{"formula": "Al3Ni", "sg": "#62", "case": "cementite structure with lattice parameters c < a < b, shear on the (010) plane in the [001] direction, remaining stresses relaxed to zero", "xc": "RPBE", "remark": "not checked against measurements", "critical engineering shear strain at the stress peak [%]": 17.5}